Calculated properties

MgCdGe2P4 (I-4, No. 82) was studied in r2SCANh, where its magnetic moment equals 0.0 μB per atom.
Within r2SCAN with independent particles and HSE06's gap, at long wavelengths, Li2W2O7 (P-1, No. 2) (gap: HSE06, wavelength: 589, thickness: 500) is found to have a long-wave refractive index by independent particles of 1.981 and a long-wave birefringence by independent particles of 0.107.